## stannite Cu2ZnSnSe4, Ca-on-Sn substitution, 1 in every 4 substituted
r²SCAN results
unit cell dimension a: 5.688 Å
unit-cell edge length c: 11.56 Å
⟨d⟩ from the doped site to its 4 NNs: 2.757 Å
volumetric strain based on volume per atom: 1.136 %

## Na2Li2IrO4 (space group C2/m)
r²SCAN results
unit cell dimension a: 10.46 Å
unit cell dimension b: 3.195 Å
unit-cell edge length c: 7.616 Å
mass density: 5.239 g/cm^3
average distance from each atom to its closest neighbor: 2.017 Å
angle between the a and c axes of the conventional cell: 128.1 °

## Co2NiGa3 (space group P4/mmm), Cu-on-Co substitution, 1 in every 8 substituted
r²SCAN results
unit cell dimension a: 2.792 Å
unit-cell edge length c: 9.065 Å
⟨d⟩ from the doped site to its 14 NNs: 2.666 Å
volumetric strain based on volume per atom: 1.000 %

## La4InGe (space group P21/m)
r²SCAN results
unit cell dimension a: 6.009 Å
unit cell dimension b: 7.133 Å
unit-cell edge length c: 9.062 Å

## ScIrCoB2 (space group I-4m2)
r²SCAN results
unit cell dimension a: 3.624 Å
unit-cell edge length c: 8.559 Å

## Pt5In (space group P-62m), Co-on-Pt substitution (next to 3 In and 9 Pt), 20% Co doping
r²SCAN results
unit cell dimension a: 4.836 Å
unit-cell edge length c: 4.569 Å
⟨d⟩ from the doped site to its 12 NNs: 2.781 Å
volumetric strain based on volume per atom: -3.493 %

## Tl2HgGeBr6 (space group R3), In-on-Tl substitution (site 1 of 2), 1 in every 6 substituted
PBEsol results
unit cell dimension a: 7.640 Å
unit-cell edge length c: 18.85 Å
⟨d⟩ from the doped site to its 6 NNs: 3.291 Å
volumetric strain based on volume per atom: -0.031 %

## Pt2Au2Cu3 (space group P-1), Zn substituting for Au, 1 in 8
r²SCAN results
unit cell dimension a: 2.783 Å
unit cell dimension b: 6.021 Å
unit-cell edge length c: 6.663 Å
⟨d⟩ from the doped site to its 12 NNs: 2.708 Å
volumetric strain based on volume per atom: -1.060 %

## Ga2Al2AsSb3 (space group P-4m2), In-on-Ga substitution, 1 in every 8 substituted
r²SCAN results
unit cell dimension a: 4.295 Å
unit-cell edge length c: 12.12 Å
⟨d⟩ from the doped site to its 4 NNs: 2.719 Å
volumetric strain based on volume per atom: 1.293 %

## ordered Cd0.75Zn0.25S (space group Pm)
r²SCAN results
unit cell dimension a: 7.063 Å
unit cell dimension b: 4.048 Å
unit-cell edge length c: 13.52 Å

## Mg2GeO4 (space group Fd-3m), P substituting for Ge, 1 in 8
r²SCAN results
unit cell dimension a: 8.256 Å
⟨d⟩ from the doped site to its 4 NNs: 1.566 Å
volumetric strain based on volume per atom: 0.289 %

## rock-salt RbBr (space group Fm-3m), O substituting for Br, 1 in 16
r²SCAN results
unit cell dimension a: 6.874 Å
⟨d⟩ from the doped site to its 6 NNs: 3.203 Å
volumetric strain based on volume per atom: -2.311 %

## Cu2HgSnTe4 (space group I-42m), Si-on-Te substitution, 1 in every 16 substituted
r²SCAN results
remark: doubtful: the k-mesh, or the interpolation on it, may be too coarse
unit cell dimension a: 6.193 Å
unit-cell edge length c: 12.38 Å

## CaIrO4 (space group P21/c), Ru-on-Ir substitution, 1 in every 4 substituted
r²SCAN results
unit cell dimension a: 5.382 Å
unit cell dimension b: 5.139 Å
unit-cell edge length c: 5.146 Å
⟨d⟩ from the doped site to its 6 NNs: 1.930 Å
volumetric strain based on volume per atom: 0.031 %

## PtSiGe (space group P4/mmm)
r²SCAN results
unit cell dimension a: 4.183 Å
unit-cell edge length c: 11.70 Å
mass density: 9.594 g/cm^3
average distance from each atom to its closest neighbor: 2.520 Å
average bond length from Pt to its 8 closest atoms: 2.555 Å

## Ru3Rh3Co (space group R3m)
r²SCAN results
unit cell dimension a: 2.668 Å
unit-cell edge length c: 45.46 Å
mass density: 11.92 g/cm^3
average distance from each atom to its closest neighbor: 2.624 Å
minimum distance between any two atoms: 2.565 Å